First-principles data

[DFT-PBE] AlInPSb (space group P1), silicon dopant on an aluminum site (site 3 of 3), on 1 of 6 sublattice sites (remark: doubtful): energy of substitution = 1.5 eV
[DFT-PBE] In2GaSbAs2 (space group P3m1), Ge substituting for Ga (next to 3 As and 1 Sb), 1 in 6 (remark: doubtful): energy of substitution = 0.9 eV